Computed values

With DFT-HSE06, we obtain for interstitial H near the SiO2 interfaces with the +c and −c polar faces of 4H-SiC (interface model 3) (SiO2/4H-SiC(0001) Si-face interface 1, 1.4 Å into the amorphous SiO2, neighbours 1 C at q = +1 and 1 C at q = -1) (remark: one site in one model; shallow levels aren't counted; its rebonding leaves an atom further out short of a bond) an equilibrium defect charge at EF − EV = 0, referenced to the 4H-SiC valence band of 1 e and a q at EF = E_CBM (4H-SiC) of -1 e.